First-principles data

| Crystal | System | Method | Remark | Result |
|---|---|---|---|---|
| solid Ga(MeCN)Cl3 | molecular crystal, space group P21/c | r2SCAN-D4//rev-vdW-DF2 | the same calculation in rev-vdW-DF2 missed its lab check on differences between like compounds; melting and decomposition are ignored; this method overstates metal-organics' vapor pressures, on average over tenfold | log10 of the vapor pressure in Pa (25 °C) -4.0; log10 of the vapor pressure in Pa (125 °C) 0.8; log10 of the vapor pressure in Pa (175 °C) 2.3; log10 of the vapor pressure in Pa (225 °C) 3.6; sublimation temperature at a vapor pressure of 1 Torr 441 K |
| solid In(C4H10NO)(Me)2 (C4H10NO has SMILES CNCCC[O-]) | molecular crystal, space group P21, 2 formula units per primitive cell, hypothetical packing copied from the Ga analogue | PBE0-D4//rev-vdW-DF2 | the same calculation in rev-vdW-DF2 missed its lab check on differences between like compounds; melting and decomposition are ignored; this method overstates metal-organics' vapor pressures, on average over tenfold; the real compound may be bridged, and far less volatile; a very soft mode may overstate the entropy and pressure | log10 of the vapor pressure in Pa (25 °C) -2.8; log10 of the vapor pressure in Pa (100 °C) 1.1; log10 of the vapor pressure in Pa (150 °C) 2.9; log10 of the vapor pressure in Pa (200 °C) 4.3; sublimation temperature at a vapor pressure of 1 Torr 400 K |
| solid Ti2(OiPr)4Cl4 | molecular crystal, space group P21/c, 2 formula units per primitive cell | r2SCAN-D4//rev-vdW-DF2 | the same calculation in rev-vdW-DF2 missed its lab check on differences between like compounds; melting and decomposition are ignored; this method overstates metal-organics' vapor pressures, on average over tenfold; a very soft mode may overstate the entropy and pressure | log10 of the vapor pressure in Pa (-25 °C) -0.8; log10 of the vapor pressure in Pa (25 °C) 2.6; log10 of the vapor pressure in Pa (75 °C) 5.1; sublimation temperature at a vapor pressure of 1 Torr 290 K |
| crystalline Mo(C6H6)2 | molecular crystal, space group Pa-3, 4 formula units per primitive cell, hypothetical packing copied from the Cr analogue | PBE0-D4//rev-vdW-DF2 | the same calculation in rev-vdW-DF2 missed its lab check on differences between like compounds; melting and decomposition are ignored; this method overstates metal-organics' vapor pressures, on average over tenfold; the crystal wasn't fully relaxed | log10 of the vapor pressure in Pa (25 °C) 0.1; log10 of the vapor pressure in Pa (75 °C) 2.1; log10 of the vapor pressure in Pa (125 °C) 3.6; log10 of the vapor pressure in Pa (175 °C) 4.7; sublimation temperature at a vapor pressure of 1 Torr 350 K |
| solid Al(C9H11F6N2O)(Me)2 (C9H11F6N2O has SMILES CN(C)CCN=C(C=C([O-])C(F)(F)F)C(F)(F)F) | molecular crystal, space group P21/c, 4 formula units per primitive cell, hypothetical packing copied from the In analogue, an ordered model of a disordered crystal | r2SCAN+rVV10//rev-vdW-DF2 | the same calculation in rev-vdW-DF2 missed its lab check on differences between like compounds; melting and decomposition are ignored | log10 of the vapor pressure in Pa (25 °C) -2.9; log10 of the vapor pressure in Pa (75 °C) 0.0; log10 of the vapor pressure in Pa (125 °C) 2.1; sublimation temperature at a vapor pressure of 1 Torr 399 K |
| crystalline In(acac)3 | molecular crystal, space group P21/c, 4 formula units per primitive cell, hypothetical packing copied from the Cr analogue | r2SCAN-D4//rev-vdW-DF2 | the same calculation in rev-vdW-DF2 missed its lab check on differences between like compounds; melting and decomposition are ignored; this method overstates metal-organics' vapor pressures, on average over tenfold; a very soft mode may overstate the entropy and pressure | log10 of the vapor pressure in Pa (25 °C) -1.5; log10 of the vapor pressure in Pa (50 °C) 0.3; log10 of the vapor pressure in Pa (100 °C) 3.0; log10 of the vapor pressure in Pa (150 °C) 5.1; sublimation temperature at a vapor pressure of 1 Torr 355 K |
| solid C12H28GeO4 (SMILES CC(C)[O][Ge]([O]C(C)C)([O]C(C)C)[O]C(C)C) | molecular crystal, space group I41/a, 2 formula units per primitive cell | r2SCAN+rVV10//rev-vdW-DF2 | the same calculation in rev-vdW-DF2 missed its lab check on differences between like compounds; melting and decomposition are ignored | log10 of the vapor pressure in Pa (0 °C) -1.3; log10 of the vapor pressure in Pa (25 °C) 0.4; log10 of the vapor pressure in Pa (50 °C) 1.8; log10 of the vapor pressure in Pa (100 °C) 4.0; sublimation temperature at a vapor pressure of 1 Torr 330 K |
| solid In(Me)3 | molecular crystal, space group P42/n, 8 formula units per primitive cell | rev-vdW-DF2 | this method missed its lab check on differences between like compounds; melting and decomposition are ignored; this method overstates metal-organics' vapor pressures, on average over tenfold; the crystal has an imaginary mode; a very soft mode may overstate the entropy and pressure; this functional's sublimation energies depend on the pseudopotentials | log10 of the vapor pressure in Pa (-75 °C) -1.7; log10 of the vapor pressure in Pa (-25 °C) 1.6; log10 of the vapor pressure in Pa (25 °C) 3.8; sublimation temperature at a vapor pressure of 1 Torr 258 K |
| solid Si2H6S (SMILES [SiH3]S[SiH3]) | molecular crystal, space group Pbcn, 8 formula units per primitive cell | r2SCAN+rVV10//rev-vdW-DF2 | the same calculation in rev-vdW-DF2 missed its lab check on differences between like compounds; melting and decomposition are ignored | log10 of the vapor pressure in Pa (-100 °C) 0.1; log10 of the vapor pressure in Pa (-50 °C) 3.4; log10 of the vapor pressure in Pa (0 °C) 5.4; log10 of the vapor pressure in Pa (25 °C) 6.2; sublimation temperature at a vapor pressure of 1 Torr 201 K |
| crystalline ZnCl2 | framework structure, space group Pna21, 4 formula units per primitive cell | rev-vdW-DF2 | this method missed its lab check on differences between like compounds; melting and decomposition are ignored; this functional's sublimation energies depend on the pseudopotentials | log10 of the vapor pressure in Pa (25 °C) -8.6; log10 of the vapor pressure in Pa (250 °C) 0.9; log10 of the vapor pressure in Pa (300 °C) 2.0; log10 of the vapor pressure in Pa (350 °C) 2.9; sublimation temperature at a vapor pressure of 1 Torr 582 K |
| solid Zn2(C7H16NO)2(Et)2 (C7H16NO has SMILES CN(C)CCC(C)(C)[O-]) | molecular crystal, space group P21/c, 2 formula units per primitive cell | r2SCAN-D4//rev-vdW-DF2 | the same calculation in rev-vdW-DF2 missed its lab check on differences between like compounds; melting and decomposition are ignored; this method overstates metal-organics' vapor pressures, on average over tenfold | log10 of the vapor pressure in Pa (25 °C) -1.2; log10 of the vapor pressure in Pa (100 °C) 2.7; log10 of the vapor pressure in Pa (150 °C) 4.5; log10 of the vapor pressure in Pa (200 °C) 5.9; sublimation temperature at a vapor pressure of 1 Torr 360 K |
| crystalline Ga(CH5N)H3 (CH5N SMILES: CN) | molecular crystal, space group C2/c, 4 formula units per primitive cell | rev-vdW-DF2 | this method missed its lab check on differences between like compounds; melting and decomposition are ignored; this method overstates metal-organics' vapor pressures, on average over tenfold; this functional's sublimation energies depend on the pseudopotentials | log10 of the vapor pressure in Pa (0 °C) 0.4; log10 of the vapor pressure in Pa (25 °C) 1.6; log10 of the vapor pressure in Pa (50 °C) 2.6; log10 of the vapor pressure in Pa (100 °C) 4.2; sublimation temperature at a vapor pressure of 1 Torr 311 K |
| crystalline Cr(acac)3 | molecular crystal, space group P21/c, 4 formula units per primitive cell | r2SCAN+rVV10//rev-vdW-DF2 | the same calculation in rev-vdW-DF2 missed its lab check on differences between like compounds; melting and decomposition are ignored | log10 of the vapor pressure in Pa (25 °C) -5.9; log10 of the vapor pressure in Pa (75 °C) -2.3; log10 of the vapor pressure in Pa (125 °C) 0.5; log10 of the vapor pressure in Pa (175 °C) 2.6; sublimation temperature at a vapor pressure of 1 Torr 437 K |
| crystalline W(C6H6)(CO)3 | molecular crystal, space group P21/m, 2 formula units per primitive cell | r2SCAN+rVV10//rev-vdW-DF2 | the same calculation in rev-vdW-DF2 missed its lab check on differences between like compounds; melting and decomposition are ignored; a very soft mode may overstate the entropy and pressure | log10 of the vapor pressure in Pa (25 °C) -5.0; log10 of the vapor pressure in Pa (100 °C) -0.9; log10 of the vapor pressure in Pa (150 °C) 1.0; log10 of the vapor pressure in Pa (200 °C) 2.5; sublimation temperature at a vapor pressure of 1 Torr 461 K |
| solid Zn(tBu)2 | molecular crystal, space group Pnma, 4 formula units per primitive cell | r2SCAN-D4//rev-vdW-DF2 | the same calculation in rev-vdW-DF2 missed its lab check on differences between like compounds; melting and decomposition are ignored; this method overstates metal-organics' vapor pressures, on average over tenfold; a very soft mode may overstate the entropy and pressure | log10 of the vapor pressure in Pa (-25 °C) 0.8; log10 of the vapor pressure in Pa (25 °C) 3.2; log10 of the vapor pressure in Pa (75 °C) 4.9; sublimation temperature at a vapor pressure of 1 Torr 274 K |
| crystalline Mo(C6H6)(CO)3 | molecular crystal, space group P21/m, 2 formula units per primitive cell | PBE0-D4//rev-vdW-DF2 | the same calculation in rev-vdW-DF2 missed its lab check on differences between like compounds; melting and decomposition are ignored; this method overstates metal-organics' vapor pressures, on average over tenfold; a very soft mode may overstate the entropy and pressure | log10 of the vapor pressure in Pa (25 °C) -1.8; log10 of the vapor pressure in Pa (75 °C) 0.7; log10 of the vapor pressure in Pa (125 °C) 2.5; log10 of the vapor pressure in Pa (175 °C) 3.9; sublimation temperature at a vapor pressure of 1 Torr 386 K |
| crystalline Nb4Cl16F4 | molecular crystal, space group P-1, 1 formula unit per primitive cell | r2SCAN-D4//rev-vdW-DF2 | the same calculation in rev-vdW-DF2 missed its lab check on differences between like compounds; melting and decomposition are ignored | log10 of the vapor pressure in Pa (25 °C) 0.6; log10 of the vapor pressure in Pa (75 °C) 2.7; log10 of the vapor pressure in Pa (125 °C) 4.2; sublimation temperature at a vapor pressure of 1 Torr 333 K |
| solid Cu(tfac)2 | molecular crystal, space group P-1, 1 formula unit per primitive cell | PBE0-D4//rev-vdW-DF2 | the same calculation in rev-vdW-DF2 missed its lab check on differences between like compounds; melting and decomposition are ignored; this method overstates metal-organics' vapor pressures, on average over tenfold; a very soft mode may overstate the entropy and pressure | log10 of the vapor pressure in Pa (25 °C) -1.5; log10 of the vapor pressure in Pa (75 °C) 1.4; log10 of the vapor pressure in Pa (125 °C) 3.5; log10 of the vapor pressure in Pa (175 °C) 5.1; sublimation temperature at a vapor pressure of 1 Torr 364 K |
| solid Al(C7H13N2)(Me)2 (C7H13N2 has SMILES CN=C(C)C=C(C)[N-]C) | molecular crystal, space group Pmmn, 2 formula units per primitive cell | rev-vdW-DF2 | this method missed its lab check on differences between like compounds; melting and decomposition are ignored; this method overstates metal-organics' vapor pressures, on average over tenfold; this functional's sublimation energies depend on the pseudopotentials | log10 of the vapor pressure in Pa (25 °C) -1.5; log10 of the vapor pressure in Pa (50 °C) -0.1; log10 of the vapor pressure in Pa (100 °C) 2.0; log10 of the vapor pressure in Pa (150 °C) 3.7; sublimation temperature at a vapor pressure of 1 Torr 376 K |
| crystalline W2Cl10 | molecular crystal, space group P-1, 1 formula unit per primitive cell, hypothetical packing copied from the Mo analogue | PBE0-D4//rev-vdW-DF2 | the same calculation in rev-vdW-DF2 missed its lab check on differences between like compounds; melting and decomposition are ignored; the crystal's vibrations may need more k-points; the crystal's electronic state is unsure | log10 of the vapor pressure in Pa (25 °C) -1.9; log10 of the vapor pressure in Pa (75 °C) 0.5; log10 of the vapor pressure in Pa (125 °C) 2.4; log10 of the vapor pressure in Pa (175 °C) 3.8; sublimation temperature at a vapor pressure of 1 Torr 390 K |
| solid CH3GeNO (SMILES O=C=[N][GeH3]) | molecular crystal, space group Pnma, 4 formula units per primitive cell | r2SCAN-D4//rev-vdW-DF2 | the same calculation in rev-vdW-DF2 missed its lab check on differences between like compounds; melting and decomposition are ignored | log10 of the vapor pressure in Pa (-125 °C) -3.1; log10 of the vapor pressure in Pa (-75 °C) 1.4; log10 of the vapor pressure in Pa (-25 °C) 4.0; log10 of the vapor pressure in Pa (25 °C) 5.7; sublimation temperature at a vapor pressure of 1 Torr 210 K |
| solid SnCl2 | chain structure, space group Pnma, 4 formula units per primitive cell | r2SCAN-D4//rev-vdW-DF2 | the same calculation in rev-vdW-DF2 missed its lab check on differences between like compounds; melting and decomposition are ignored; the crystal's vibrations may need more k-points | log10 of the vapor pressure in Pa (25 °C) -7.1; log10 of the vapor pressure in Pa (250 °C) 2.2; log10 of the vapor pressure in Pa (300 °C) 3.3; log10 of the vapor pressure in Pa (350 °C) 4.2; sublimation temperature at a vapor pressure of 1 Torr 520 K |
| solid Fe(C7H7O)2 (C7H7O has SMILES CC([O-])=C1C=CC=C1) | molecular crystal, space group P21/c, 4 formula units per primitive cell | rev-vdW-DF2 | this method missed its lab check on differences between like compounds; melting and decomposition are ignored; this method overstates metal-organics' vapor pressures, on average over tenfold; this functional's sublimation energies depend on the pseudopotentials | log10 of the vapor pressure in Pa (25 °C) -4.9; log10 of the vapor pressure in Pa (125 °C) 0.6; log10 of the vapor pressure in Pa (175 °C) 2.4; log10 of the vapor pressure in Pa (225 °C) 3.8; sublimation temperature at a vapor pressure of 1 Torr 441 K |
| solid Ti(C4H9Se)2(C5H5)2 (C4H9Se has SMILES CC(C)(C)[Se-]) | molecular crystal, space group C2/c, 2 formula units per primitive cell, an ordered model of a disordered crystal | r2SCAN-D4//rev-vdW-DF2 | the same calculation in rev-vdW-DF2 missed its lab check on differences between like compounds; melting and decomposition are ignored; this method overstates metal-organics' vapor pressures, on average over tenfold | log10 of the vapor pressure in Pa (25 °C) -3.4; log10 of the vapor pressure in Pa (200 °C) 3.4; log10 of the vapor pressure in Pa (250 °C) 4.5; log10 of the vapor pressure in Pa (300 °C) 5.4; sublimation temperature at a vapor pressure of 1 Torr 425 K |
| solid Nb2Br10 | molecular crystal, space group P-1, 1 formula unit per primitive cell | PBE0-D4//rev-vdW-DF2 | the same calculation in rev-vdW-DF2 missed its lab check on differences between like compounds; melting and decomposition are ignored | log10 of the vapor pressure in Pa (25 °C) -1.4; log10 of the vapor pressure in Pa (75 °C) 0.9; log10 of the vapor pressure in Pa (125 °C) 2.7; log10 of the vapor pressure in Pa (175 °C) 4.0; sublimation temperature at a vapor pressure of 1 Torr 381 K |
| solid Ag(C8H23Si3)(C11H20N2) (C8H23Si3 has SMILES CC[Si-]([Si](C)(C)C)[Si](C)(C)C, C11H20N2 has SMILES CC(C)(C)n1[c-][n+](C(C)(C)C)cc1) | molecular crystal, space group P-1, 2 formula units per primitive cell | r2SCAN-D4//rev-vdW-DF2 | the same calculation in rev-vdW-DF2 missed its lab check on differences between like compounds; melting and decomposition are ignored; this method overstates metal-organics' vapor pressures, on average over tenfold; a very soft mode may overstate the entropy and pressure | log10 of the vapor pressure in Pa (25 °C) -4.1; log10 of the vapor pressure in Pa (125 °C) 1.9; log10 of the vapor pressure in Pa (175 °C) 3.8; log10 of the vapor pressure in Pa (225 °C) 5.4; sublimation temperature at a vapor pressure of 1 Torr 404 K |
| solid Ti2(C6H15NSi)2(NMe2)4 (C6H15NSi has SMILES CC(C)(C)[Si](C)(C)[N-2]) | molecular crystal, space group P21/c, 2 formula units per primitive cell | rev-vdW-DF2 | this method missed its lab check on differences between like compounds; melting and decomposition are ignored; this method overstates metal-organics' vapor pressures, on average over tenfold; this functional's sublimation energies depend on the pseudopotentials | log10 of the vapor pressure in Pa (25 °C) -6.5; log10 of the vapor pressure in Pa (125 °C) -0.1; log10 of the vapor pressure in Pa (175 °C) 2.1; log10 of the vapor pressure in Pa (225 °C) 3.7; sublimation temperature at a vapor pressure of 1 Torr 450 K |
| solid Sb4O6 (SMILES [O]1[Sb]2[O][Sb]3[O][Sb]1[O][Sb]([O]2)[O]3) | molecular crystal, space group Fd-3m, 2 formula units per primitive cell | rev-vdW-DF2 | this method missed its lab check on differences between like compounds; melting and decomposition are ignored; this functional's sublimation energies depend on the pseudopotentials | log10 of the vapor pressure in Pa (25 °C) -21.8; log10 of the vapor pressure in Pa (550 °C) 1.6; log10 of the vapor pressure in Pa (600 °C) 2.3; log10 of the vapor pressure in Pa (650 °C) 2.9; sublimation temperature at a vapor pressure of 1 Torr 862 K |
| solid Cu(C7H10F6NO2)2 (C7H10F6NO2 has SMILES COCCNCC([O-])(C(F)(F)F)C(F)(F)F) | molecular crystal, space group P-1, 3 formula units per primitive cell | r2SCAN+rVV10//rev-vdW-DF2 | the same calculation in rev-vdW-DF2 missed its lab check on differences between like compounds; melting and decomposition are ignored | log10 of the vapor pressure in Pa (25 °C) -11.3; log10 of the vapor pressure in Pa (150 °C) -2.3; log10 of the vapor pressure in Pa (200 °C) -0.1; log10 of the vapor pressure in Pa (250 °C) 1.7; sublimation temperature at a vapor pressure of 1 Torr 537 K |
| crystalline Be(BH4)2 | chain structure, space group I41cd, 8 formula units per primitive cell | r2SCAN+rVV10//rev-vdW-DF2 | the same calculation in rev-vdW-DF2 missed its lab check on differences between like compounds; melting and decomposition are ignored | log10 of the vapor pressure in Pa (-25 °C) -0.5; log10 of the vapor pressure in Pa (25 °C) 2.1; log10 of the vapor pressure in Pa (75 °C) 4.0; sublimation temperature at a vapor pressure of 1 Torr 298 K |
| solid Cd(Me)2 | molecular crystal, space group P21/c, 4 formula units per primitive cell | r2SCAN+rVV10//rev-vdW-DF2 | the same calculation in rev-vdW-DF2 missed its lab check on differences between like compounds; melting and decomposition are ignored | log10 of the vapor pressure in Pa (-100 °C) -5.4; log10 of the vapor pressure in Pa (-50 °C) -1.2; log10 of the vapor pressure in Pa (0 °C) 1.4; log10 of the vapor pressure in Pa (25 °C) 2.4; sublimation temperature at a vapor pressure of 1 Torr 291 K |
| solid Ag(C10H10F7O2)(PEt3) (C10H10F7O2 has SMILES CC(C)(C)C(=O)C=C([O-])C(F)(F)C(F)(F)C(F)(F)F) | molecular crystal, space group Pbcn, 8 formula units per primitive cell | rev-vdW-DF2 | this method missed its lab check on differences between like compounds; melting and decomposition are ignored; this method overstates metal-organics' vapor pressures, on average over tenfold; a very soft mode may overstate the entropy and pressure; this functional's sublimation energies depend on the pseudopotentials | log10 of the vapor pressure in Pa (25 °C) -4.7; log10 of the vapor pressure in Pa (100 °C) 0.1; log10 of the vapor pressure in Pa (150 °C) 2.3; log10 of the vapor pressure in Pa (200 °C) 4.1; sublimation temperature at a vapor pressure of 1 Torr 418 K |